crystal  system  functional  remark  quadrupole coupling C_Q of ¹⁷O [MHz]
amorphous InGaZnO4 quenched at 270 K/ps  O atom (bonded to 2 In and 1 Ga at 1.82 to 2.32 Å), defect-free, quenched sample 6  r²SCAN with semicore states  such values missed their lab check; a learned potential made the glass; the sign means little, as η is near 1  -4.86